Simulation summary

GGA-PBEsol run on chalcopyrite ZnSiAs2 (I-42d), Hf substituting for Zn, 10% Hf finished: total spin moment per cell = 1.98 Bohr magnetons, maximum atom-resolved spin moment = 0.612 Bohr magnetons
GGA-PBEsol run on Au1 O4 P1 (C2/c), Sn_Au center, 1 out of 6 finished: total spin moment per cell = 1 Bohr magnetons, maximum atom-resolved spin moment = 0.448 Bohr magnetons
r²SCAN run on Ge2 N8 Si3 Sn1 (R-3m), O_N center (next to 1 Ge and 3 Si), 1 out of 16 finished: total spin moment per cell = 0.999 Bohr magnetons, maximum atom-resolved spin moment = 0.178 Bohr magnetons
optB88-vdW run on ordered Ge1.5Si1.5N4 (P-6), F_i[0] center, periodic cell with 28 atoms (remark: doubtful) finished: total spin moment per cell = 0.012 Bohr magnetons, maximum atom-resolved spin moment = 0.002 Bohr magnetons
rVV10 run on Sb2 Se1 Te2, Te_Sb[0] center (next to 2 Se and 4 Te) in a sheet, periodic cell with 20 atoms (remark: doubtful) finished: total spin moment per cell = 0.142 Bohr magnetons, maximum atom-resolved spin moment = 0.026 Bohr magnetons
HSE run on Sc3GaN4 (Pmmm), Si substituting for N (site 4 of 5), 6.25% Si (remark: doubtful) finished: total spin moment per cell = 0.333 Bohr magnetons, maximum atom-resolved spin moment = 0.115 Bohr magnetons
GGA-PBEsol run on Ag2 Cl6 In1 Na1 (R3), Cd_In center, Cd doping level: 25% (remark: doubtful) finished: total spin moment per cell = 0.185 Bohr magnetons, maximum atom-resolved spin moment = 0.023 Bohr magnetons
GGA-PBEsol run on Cr1 F5 Mn1 (C2/c), Ga_Mn center, 1 out of 4 finished: total spin moment per cell = 28 Bohr magnetons, maximum atom-resolved spin moment = 4.204 Bohr magnetons
GGA-PBEsol run on Ba2 Br1 F2 I1 (P4mm), F_i[0] center, periodic cell with 24 atoms (remark: doubtful) finished: total spin moment per cell = 0.333 Bohr magnetons, maximum atom-resolved spin moment = 0.096 Bohr magnetons
r2SCAN+rVV10 run on Ba1 Co1 O2 (P3121), H_i[0] center, periodic cell with 36 atoms finished: total spin moment per cell = 26 Bohr magnetons, maximum atom-resolved spin moment = 2.532 Bohr magnetons
r2SCAN+D3(BJ)-ATM run on Ag1 Cd2 Ga1 Se4 (I-42m), Sb_Se center, 1 out of 16 finished: total spin moment per cell = 1 Bohr magnetons, maximum atom-resolved spin moment = 0.251 Bohr magnetons
r²SCAN run on Ba1 Ni1 O8 Se2 (R-3), P_O center (3-fold site), 1 out of 32 finished: total spin moment per cell = 7 Bohr magnetons, maximum atom-resolved spin moment = 1.704 Bohr magnetons
HSE06+D3(BJ) run on Ga8 S1 Se4 Te3 (P1), As_Te center (site 1 of 3), 1 out of 6 (remark: doubtful) finished: total spin moment per cell = 0.500 Bohr magnetons, maximum atom-resolved spin moment = 0.101 Bohr magnetons
DFT-LDA run on Cl1 H1 I1 K1 (Pm), V_H[0] center, periodic cell with 32 atoms finished: total spin moment per cell = 1 Bohr magnetons, maximum atom-resolved spin moment = 0.515 Bohr magnetons
GGA-PBEsol run on HfPt2S3Se3 (P3m1), Bi substituting for Se (site 2 of 3), 1 in 12 (remark: doubtful) finished: total spin moment per cell = 0.051 Bohr magnetons, maximum atom-resolved spin moment = 0.019 Bohr magnetons
AM05+U run on O4 Sr1 W1 (C2/c), Ga_W center, 1 out of 4 finished: total spin moment per cell = 3 Bohr magnetons, maximum atom-resolved spin moment = 0.575 Bohr magnetons
DFT-LDA run on Mn2InTaO6 (R3), S substituting for O (site 1 of 2), 1 in 24 finished: total spin moment per cell = 0.000 Bohr magnetons, maximum atom-resolved spin moment = 4.442 Bohr magnetons
TASK run on F6 Fe1 Mg1 Sn1 (C2), O_i[0] center, periodic cell with 27 atoms finished: total spin moment per cell = 14 Bohr magnetons, maximum atom-resolved spin moment = 4.289 Bohr magnetons
r²SCAN run on Ga1 S2 Sb1 Te1 (Cc), I_Te center, 1 out of 6 finished: total spin moment per cell = 0.998 Bohr magnetons, maximum atom-resolved spin moment = 0.278 Bohr magnetons
mBEEF run on ZnIn2SnO6 (R3), neutral Zn-on-In antisite (site 1 of 2), 40-atom cell finished: total spin moment per cell = 1 Bohr magnetons, maximum atom-resolved spin moment = 0.104 Bohr magnetons
r2SCAN+rVV10 run on Al1 Co1 Mn2 (F-43m), Zn_Al center, Zn doping level: 12.5% (remark: doubtful: the run may have ended in a false, metastable or unconverged electronic or spin state) finished: total spin moment per cell = 63 Bohr magnetons, maximum atom-resolved spin moment = 3.626 Bohr magnetons
r²SCAN run on F6 Mn1 Ni1 (R-3), Ti_Mn center, 1 out of 4 finished: total spin moment per cell = 17 Bohr magnetons, maximum atom-resolved spin moment = 2.658 Bohr magnetons
vdW-DF run on ordered K0.4Li0.6Br (C2/m), F_i[0] center, periodic cell with 30 atoms finished: total spin moment per cell = 1 Bohr magnetons, maximum atom-resolved spin moment = 0.413 Bohr magnetons
DFT-LDA run on K3 Se1 Ta1 Te3 (R3m), Bi_Te center, 1 out of 12 (remark: doubtful: the moment doesn't fit the electron count, so bands are partly filled on this k-mesh) finished: total spin moment per cell = 0.875 Bohr magnetons, maximum atom-resolved spin moment = 0.483 Bohr magnetons
GGA-PBEsol run on Bi2 Mn1 Ni1 O6 (P21/c), Mn_Ni[0] center, periodic cell with 40 atoms (remark: doubtful: the moment doesn't fit the electron count, so bands are partly filled on this k-mesh) finished: total spin moment per cell = 22.18 Bohr magnetons, maximum atom-resolved spin moment = 3.380 Bohr magnetons
r²SCAN run on Bi1 O6 V1 Zn2 (P-1), Ti_Bi center, 1 out of 4 finished: total spin moment per cell = 1 Bohr magnetons, maximum atom-resolved spin moment = 0.693 Bohr magnetons
r²SCAN run on Ge3 N4 (I41/amd), Nb_Ge center (4-fold site), 1 out of 12 (remark: doubtful: the moment doesn't fit the electron count, so bands are partly filled on this k-mesh) finished: total spin moment per cell = 0.836 Bohr magnetons, maximum atom-resolved spin moment = 0.562 Bohr magnetons
HISS run on S4 Sn1 V1 (P21/c), Vac_V[0] center, periodic cell with 24 atoms finished: total spin moment per cell = 2.874 Bohr magnetons, maximum atom-resolved spin moment = 2.155 Bohr magnetons
GGA-PBEsol run on Cd2 S3 Te1 Zn2 (P3m1), P_Te center (next to 1 Cd and 3 Zn), 1 out of 6 (remark: doubtful) finished: total spin moment per cell = 0.262 Bohr magnetons, maximum atom-resolved spin moment = 0.071 Bohr magnetons
r²SCAN run on Be3 S3 Se1 Zn1 (R3m), Sb_Se center, 1 out of 4 (remark: doubtful: the moment doesn't fit the electron count, so bands are partly filled on this k-mesh) finished: total spin moment per cell = 0.555 Bohr magnetons, maximum atom-resolved spin moment = 0.152 Bohr magnetons
HSE run on Ca6VO8 (Fm-3m), Y substituting for Ca, 1 in 12 finished: total spin moment per cell = 3 Bohr magnetons, maximum atom-resolved spin moment = 1.272 Bohr magnetons
r²SCAN run on Ba1 Bi1 Br1 Ca1 (R-3m), Ca_Bi[0] center, periodic cell with 32 atoms finished: total spin moment per cell = 1 Bohr magnetons, maximum atom-resolved spin moment = 0.231 Bohr magnetons